Computed values

r2SCAN+rVV10 gives one Mo adatom on the Cu(111) surface biaxially compressed by 3% (remark: this method missed its lab check on metal adatoms) an adsorption energy from the free atom (negative if bound) of -2.571 eV. PBEsol predicts that one adsorbed Ir atom on an Mo(211) substrate (remark: the same calculation in r2SCAN+rVV10 missed its lab check on metal adatoms) has an adsorption energy from the free atom (negative if bound) of -8.399 eV. RPBE predicts that an Au self-adatom on Au(100) (remark: the same calculation in r2SCAN+rVV10 missed its lab check on metal adatoms) has an adsorption energy from the free atom (negative if bound) of -2.295 eV. r2SCAN+rVV10 gives an isolated Ir adatom on one pseudomorphic Ir layer grown on Rh(111) (remark: this method missed its lab check on metal adatoms; the program warned about an electronic state; the slab's magnetism may be an artefact; the added element's arrangement is assumed) an adsorption energy from the free atom (negative if bound) of -5.436 eV.